Ti4GaCuZn6 (P2/c, #13), (2,2) superlattice
functional: PBEsol
enthalpy of formation: -0.24 eV/atom

YNi (P6_3/mmc, #194)
functional: RPA@r2SCAN
enthalpy of formation: -0.31 eV/atom

Co2AgAl (P4/mmm)
functional: HSE06
remark: doubtful: it includes the strain energy of another functional's geometry
enthalpy of formation: -0.01 eV/atom

Mo4Co2CuNi (Pmm2, #25), (1,1) superlattice
functional: r²SCAN
enthalpy of formation: 0.16 eV/atom